Calculated properties

Task: estimate the DFT-PBEsol result for Co₃Pd in Imm2, No. 44 (treated as non-magnetic) (remark: doubtful: it includes the strain energy of another functional's geometry).
Answer: energy relative to the ferromagnetic start 374.5 meV per Co atom

Task: estimate the PBE+D3(BJ) result for TiS₂ in P3̄m1, No. 164 (biaxial ε_∥ = +2.4%, (0001) plane).
Answer: lattice constant a 3.436 Å, lattice constant c 5.461 Å, density 3.330 g/cm³, mean distance to the nearest neighbour 2.426 Å, shortest distance from S to its first shell of neighbours 2.426 Å and longest distance from S to its first shell of neighbours 2.426 Å
Measurements on unstrained TiS2 (CdI2 type, P-3m1) find a = 3.405 Å. Measurements on unstrained TiS2 (P-3m1) find a density of 3.22 g/cm³ (approximate).

Q: What does revPBE give for a two-dimensional structure of MoSe₂ (biaxial strain ε_∥ = -1%)?
A: The ionization energy is 5.31 eV.

Task: estimate the DFT (LDA) result for Al7As4Sb3 in R3m (+1% biaxial strain in the (0001) plane).
Answer: hole mass (harmonic mean over directions) 0.265 m_e, energy relative to the unstrained cell 2.175 meV/atom and mean in-plane stress, positive in tension 1.379 GPa

Q: What does DFT-r2SCAN give for MgNiFe₄O₈ in R3m, No. 160 (biaxial ε_∥ = -2.4%, (0001) plane) (remark: not the ground state)?
A: The largest spin moment on one atom is 4.144 μB and the mean in-plane stress, positive in tension is -8.083 GPa.

Task: estimate the GFN1-xTB (tight binding) result for AlGa₃P₃N in R3m, No. 160.
Answer: bulk modulus 72 GPa

Task: estimate the PET-MAD-S 1.6 (machine-learned potential) result for Hf₃WO₈ in Cmmm, No. 65 (biaxial ε_∥ = -1%, (001) plane).
Answer: volume 12.2 Å³ per atom

Q: What does PET-OMat-S (machine-learned potential) give for NaPtInPb in F4̄3m, No. 216?
A: The formation energy is -0.21 eV per atom.

Task: estimate the DFT-r2SCAN result for HfGeO4 in I41/a.
Answer: electron effective mass 0.78 electron masses

Q: What does rev-vdW-DF2 give for W₃GeSi₅ in Cm, No. 8?
A: The volume is 13.9 Å³ per atom.

Task: estimate the PET-OMat-S (machine-learned potential) result for Fe2CoPd in Cmmm (-1% biaxial strain in the (010) plane).
Answer: volume 12.7 Å³ per atom

Q: What does r2SCAN+rVV10 give for Pt4GeSi3 in Pm (remark: doubtful: it includes the strain energy of another functional's geometry)?
A: The formation energy is -0.64 eV per atom.

Q: What does DFT-r2SCAN give for PbBVO₅ in P3₁, No. 144?
A: The magnetic moment is 0.00 μB per atom.

Q: What does HSE03 give for NaH in Fm-3m?
A: The theoretical smallest direct gap is 5.573 eV.

Q: What does HSE06@PBE give for MgSiO3 in C2/m?
A: The theoretical smallest direct gap is 6.587 eV.
Experiment gives MgSiO3 (enstatite, Pbca) a band gap of 8.8 eV (300 K, normal-incidence specular reflectance).

Q: What does DFT-PBEsol give for KNaI2 in R-3m (-3% biaxial strain in the (0001) plane)?
A: The strain normal to the (0001) plane is 2.986 %.